Simulation summary

With ωB97M-V//ωB97X-D3(BJ), we obtain for the gas-phase dissociative ionization e⁻ + Si(O)HMe → Si(O)H + CH3⁺ + 2 e⁻ (remark: not checked against measurements) a reaction threshold energy from thermochemistry at 0 K of 13.36 eV. Calculations on the gas-phase dissociative ionization e⁻ + GaMe(nPr) → Ga(nPr) + CH3⁺ + 2 e⁻ with B2GP-PLYP-D3(BJ)//ωB97X-D3(BJ) (remark: not checked against measurements) yield a reaction threshold energy from thermochemistry at 0 K of 11.20 eV. With r2SCAN-D4//ωB97X-D3(BJ), we obtain for the gas-phase dissociative ionization e⁻ + C2F5 → CF3CF + F⁺ + 2 e⁻ (parent molecule: pentafluoroethyl radical) (remark: not checked against measurements) a reaction threshold energy from thermochemistry at 0 K of 22.67 eV. Calculations on the gas-phase ion-pair formation e⁻ + MgEt(OH) → Mg(OH)⁻ + C2H5⁺ + e⁻ with B2GP-PLYP-D3(BJ)//ωB97X-D3(BJ) (remark: not checked against measurements) yield a reaction threshold energy from thermochemistry at 0 K of 9.38 eV. With B2GP-PLYP-D3(BJ)//ωB97X-D3(BJ), we obtain for the gas-phase dissociative ionization e⁻ + FeCpCl(CO)2 → FeCp(CO)2⁺ + Cl + 2 e⁻ (remark: not checked against measurements) a reaction threshold energy from thermochemistry at 0 K of 10.29 eV. Calculations on the gas-phase ion-pair formation e⁻ + AlH(AsH3) → Al(AsH3)⁺ + H⁻ + e⁻ with CCSD(T)//ωB97X-D3(BJ) (remark: not checked against measurements; the neutral has a lower form) yield a reaction threshold energy from thermochemistry at 0 K of 7.73 eV. Calculations on the gas-phase dissociative ionization e⁻ + TaH2Cl → TaH2 + Cl⁺ + 2 e⁻ with CCSD(T)//ωB97X-D3(BJ) (remark: not checked against measurements; a ground state's spin is unsure) yield a reaction threshold energy from thermochemistry at 0 K of 18.15 eV. With CCSD(T)//ωB97X-D3(BJ), we obtain for Pt⁻ production from gas-phase PtBr by electron attachment with Br atom loss (remark: not checked against measurements; includes a large, rough spin-orbit shift) a reaction threshold energy from thermochemistry at 0 K of 0.71 eV. With PBE0-D3(BJ)//ωB97X-D3(BJ), we obtain for the gas-phase dissociative ionization e⁻ + PH2(SiMe3) → PH2 + SiMe3⁺ + 2 e⁻ (remark: not checked against measurements) a reaction threshold energy from thermochemistry at 0 K of 9.37 eV. Calculations on the gas-phase dissociative electron attachment e⁻ + NEt2 → CH3CH2NCH2 + CH3⁻ (parent molecule: diethylaminyl radical) with ωB97M-V//ωB97X-D3(BJ) (remark: not checked against measurements) yield a reaction threshold energy from thermochemistry at 0 K of 0.98 eV. With B2GP-PLYP-D3(BJ)//ωB97X-D3(BJ), we obtain for the reaction MoSCl3(g) + e⁻ → MoCl3⁻(g) + S(g) (remark: not checked against measurements) a reaction threshold energy from thermochemistry at 0 K of 2.02 eV. Calculations on the gas-phase dissociative ionization e⁻ + SiH3(NEtMe) → SiH3 + NEtMe⁺ (rearranged) + 2 e⁻ with B2GP-PLYP-D3(BJ)//ωB97X-D3(BJ) (remark: not checked against measurements) yield a reaction threshold energy from thermochemistry at 0 K of 8.93 eV. With PBE0-D3(BJ)//ωB97X-D3(BJ), we obtain for neutral loss of NH2 on electron ionization of gaseous Cu(NH2)2 (products: Cu(NH2)⁺ + NH2 + 2 e⁻) (remark: not checked against measurements; the double hybrid and the other functionals disagree) a reaction threshold energy from thermochemistry at 0 K of 10.65 eV. With ωB97M-V//ωB97X-D3(BJ), we obtain for the gas-phase dissociative electron attachment e⁻ + MoCl(PMe3) → Mo(PMe3) + Cl⁻ (remark: not checked against measurements; a ground state's spin is unsure) a reaction threshold energy from thermochemistry at 0 K of 1.47 eV. Calculations on the electron-induced dipolar dissociation of gaseous TiBr3 into Br⁻ and TiBr2⁺ with r2SCAN-D4//ωB97X-D3(BJ) (remark: not checked against measurements) yield a reaction threshold energy from thermochemistry at 0 K of 8.49 eV. With r2SCAN-D4//ωB97X-D3(BJ), we obtain for the gas-phase ion-pair formation e⁻ + ZrMe(OMe) → Zr(OMe)⁺ + CH3⁻ + e⁻ (remark: not checked against measurements; a ground state's spin is unsure) a reaction threshold energy from thermochemistry at 0 K of 8.75 eV. With B2GP-PLYP-D3(BJ)//ωB97X-D3(BJ), we obtain for the gas-phase ion-pair formation e⁻ + ScH(vinyl)2 → Sc(vinyl)2⁺ + H⁻ + e⁻ (remark: not checked against measurements) a reaction threshold energy from thermochemistry at 0 K of 8.17 eV. With ωB97M-V//ωB97X-D3(BJ), we obtain for the H⁻ + CHCHO⁺ (rearranged) ion-pair channel of gas-phase CH2CHO under electron impact (parent molecule: vinoxy radical) (remark: not checked against measurements) a reaction threshold energy from thermochemistry at 0 K of 10.27 eV. Calculations on the reaction ZnFCl(g) + e⁻ → ZnF⁺(g) + Cl(g) + 2e⁻ with B2GP-PLYP-D3(BJ)//ωB97X-D3(BJ) (remark: not checked against measurements) yield a reaction threshold energy from thermochemistry at 0 K of 13.73 eV. Calculations on the gas-phase ion-pair formation e⁻ + InMe(iPr) → In(iPr)⁺ + CH3⁻ + e⁻ with CCSD(T)//ωB97X-D3(BJ) (remark: not checked against measurements) yield a reaction threshold energy from thermochemistry at 0 K of 7.75 eV. With B2GP-PLYP-D3(BJ)//ωB97X-D3(BJ), we obtain for the electron-induced dipolar dissociation of gaseous SnH3(SH) into H⁻ and SnH2(SH)⁺ (remark: not checked against measurements) a reaction threshold energy from thermochemistry at 0 K of 9.75 eV. With B2GP-PLYP-D3(BJ)//ωB97X-D3(BJ), we obtain for the reaction SF4Cl(g) + e⁻ → SF4⁻(g) + Cl(g) (remark: not checked against measurements) a reaction threshold energy from thermochemistry at 0 K of -1.52 eV. With B2GP-PLYP-D3(BJ)//ωB97X-D3(BJ), we obtain for the reaction SiFBrI(g) + e⁻ → SiFBr⁻(g) + I(g) (remark: not checked against measurements) a reaction threshold energy from thermochemistry at 0 K of 0.46 eV. Calculations on the formation of the MoCl2⁺/OH⁻ ion pair in electron collisions with free MoCl2(OH) molecules with B2GP-PLYP-D3(BJ)//ωB97X-D3(BJ) (remark: not checked against measurements) yield a reaction threshold energy from thermochemistry at 0 K of 11.14 eV. Calculations on the gas-phase dissociative electron attachment e⁻ + Rh(EtCp)(C2H4)2 → Rh(C2H4)2 + EtCp⁻ with B2GP-PLYP-D3(BJ)//ωB97X-D3(BJ) (remark: not checked against measurements) yield a reaction threshold energy from thermochemistry at 0 K of 2.14 eV. Calculations on the gas-phase dissociative ionization e⁻ + InEtCl2 → InEtCl + Cl⁺ + 2 e⁻ with ωB97M-V//ωB97X-D3(BJ) (remark: not checked against measurements) yield a reaction threshold energy from thermochemistry at 0 K of 16.92 eV. With r2SCAN-D4//ωB97X-D3(BJ), we obtain for the gas-phase dissociative ionization e⁻ + InO → In + O⁺ + 2 e⁻ (remark: not checked against measurements) a reaction threshold energy from thermochemistry at 0 K of 17.17 eV. With ωB97M-V//ωB97X-D3(BJ), we obtain for the gas-phase dissociative ionization e⁻ + ZnMe(OSiH3) → Zn(OSiH3) + CH3⁺ + 2 e⁻ (remark: not checked against measurements) a reaction threshold energy from thermochemistry at 0 K of 13.05 eV. With ωB97M-V//ωB97X-D3(BJ), we obtain for the gas-phase dissociative ionization e⁻ + Hhfac → hfac + H⁺ + 2 e⁻ (parent molecule: hexafluoroacetylacetone (enol), hfac: the neutral radical of the hexafluoroacetylacetonato ligand) a reaction threshold energy from thermochemistry at 0 K of 17.64 eV. Calculations on the gas-phase ion-pair formation e⁻ + CF2BrI → CF2I⁺ + Br⁻ + e⁻ with r2SCAN-D4//ωB97X-D3(BJ) (remark: not checked against measurements) yield a reaction threshold energy from thermochemistry at 0 K of 7.42 eV. With B2GP-PLYP-D3(BJ)//ωB97X-D3(BJ), we obtain for the gas-phase ion-pair formation e⁻ + HfHF3 → HfHF2⁺ + F⁻ + e⁻ (remark: not checked against measurements) a reaction threshold energy from thermochemistry at 0 K of 11.47 eV. With r2SCAN-D4//ωB97X-D3(BJ), we obtain for the gas-phase dissociative electron attachment e⁻ + Ir(MeCp)(C4H6) → Ir(C4H6) + MeCp⁻ (ligand: butadiene) (remark: not checked against measurements) a reaction threshold energy from thermochemistry at 0 K of 3.69 eV.